Computed values

formula; space group; system; theory; remark; result
(101) surface of α-cristobalite SiO2 with 4.9 Q³ silanols/nm²; -; "band of the Si-O stretch of O bonded to Hf and Si (mixed with the Hf-O stretch of O bonded to Hf and Si; one mode per cell) at the reacting site before the step Hf-O-H* + Hf(NMe2)4 → Hf-O-Hf(NMe2)3* + HNMe2 (earlier: HfCl4 binds at O-H and loses Cl as HCl, then H2O replaces the grafted group's Cl with OH, releasing HCl (three times)), cell area 1.6 nm²"; rev-vdW-DF2; such values missed their lab check in r2SCAN+rVV10; ν̃_harm 1019 1/cm
bare Mo(110); -; "band of the bend of CH bonded to two C and two Mo (mixed with the bend of CH bonded to two C and Mo; C-C stretch of CH bonded to two C and Mo; the 4th highest in wavenumber of 7 such; 2 modes per cell) at the reacting site after the step RuCp2 → Ru(C5H5)* + C5H5*, 1.1 nm² cell"; rev-vdW-DF2; "such values missed their lab check in r2SCAN+rVV10; the product may have lower forms"; intensity-weighted ⟨ν̃_harm⟩ 1012 1/cm
wurtzite ZnO; P63mc; N on O's site next to N on O's site, charge -1, Cs symmetry, local vibrational mode: the highest of 3, shared by the defect's N and N; HSE06 at r²SCAN's lattice; "its lab check passed, but had no case like this; may lie within the host's longitudinal optical band"; ν_harm 622 1/cm
gallium nitride; -; interstitial nitrogen neighboring a tin atom occupying a gallium lattice site, charge 0, C1 but nearly Cs symmetry, local vibrational mode: the 3rd highest of 4, in a phonon gap; RPBE at r²SCAN's lattice; its lab check passed, but had no case like this; ν_harm 495 1/cm
monoclinic zirconia; No. 14; nitrogen atom occupying an oxygen lattice site neighboring a magnesium atom occupying a zirconium lattice site, charge +2, at a 3-fold site of O, C1 symmetry, local vibrational mode: the 2nd highest of 2, an asymmetric O-N-O stretch; r2SCAN; its lab check passed, but had no case like this; "ν_harm 915 1/cm; harmonic LVM frequency (defect nitrogen as ¹⁵N instead of ¹⁴N) 898 1/cm; harmonic vibrational frequency with ¹⁸O substituted for ¹⁶O at an O site 1.37 Å from the defect N atom 898 1/cm"
Si(100)-(2×1)-H phase with all dimers doubly occupied as H–Si–Si–H; -; "band of the skeletal bend at CH bonded to two C (the lower in wavenumber of 2 such; one mode per cell) at the reacting site after the step Si-H* + CoCp2 → Si-C5H5* + CoH(C5H5), cell area 1.2 nm²"; PBEsol; the product may have lower forms; ν̃_harm 560 1/cm
argutite (germanium dioxide); -; interstitial hydrogen neighboring an aluminum atom occupying a germanium lattice site, charge 0, C1 symmetry, local vibrational mode: the highest of 4, mainly a stretch of O-H; HSE06 at r²SCAN's lattice; -; ν_harm 3479 1/cm
magnesium oxide; -; boron atom occupying a magnesium lattice site, charge +1, C3v symmetry, local vibrational mode: the highest of 3, 2-fold degenerate; r2SCAN; its lab check passed, but had no case like this; "ν_harm 1143 1/cm; ω_harm (defect B: ¹¹B → ¹⁰B) 1184 1/cm"
aluminum arsenide; -; arsenic monovacancy neighboring a beryllium atom occupying an aluminum lattice site, charge 0, C3v symmetry, local vibrational mode: the highest of 2, 2-fold degenerate; HSE06 at r²SCAN's lattice; -; vibrational wavenumber in the harmonic approximation using a cell with 64 sites and a single k point 569 1/cm
amorphous InGaZnO4 surface carrying 6.9 × 10¹⁴ OH/cm²; -; "band of the Ga-O stretch of OH bonded to Ga (the lower in wavenumber of 2 such; one mode per cell) at the reacting site before the step O-H* + O-AlMe2* → (O)2AlMe* + CH4 (earlier: AlMe3 monomer binds at O-H and loses Me as CH4), cell area 1.2 nm²"; rev-vdW-DF2; "such values missed their lab check in r2SCAN+rVV10; one small patch, and a learned potential made the glass"; ν̃_harm 584 1/cm
OH-terminated monoclinic HfO2(001) (7.6 bridging OH nm⁻²); -; "band of the O-H stretch of weakly hydrogen-bonded OH bonded to two Hf (the higher in wavenumber of 2 such; one mode per cell) at the reacting site after the step O-H* + (O)2HfCl2* → (O)3HfCl* + HCl (earlier: HfCl4 binds at O-H and loses Cl as HCl, then the grafted group loses Cl as HCl to another O-H; one surface proton had also moved), cell area 1.1 nm²"; PBEsol; "such values missed their lab check in r2SCAN+rVV10; the product may have lower forms"; ν̃_harm 3607 1/cm
AlN(10-10), with one OH on each top Al and one H on each top N; -; "band of the rock of CH3 bonded to N (the 2nd highest in wavenumber of 3 such; 3 modes per cell) at the reacting site after the step O-H* + Hf(NMe2)4 → O-Hf(NMe2)3* + HNMe2, 0.9 nm² cell"; rev-vdW-DF2; the product may have lower forms; intensity-weighted ⟨ν̃_harm⟩ 1112 1/cm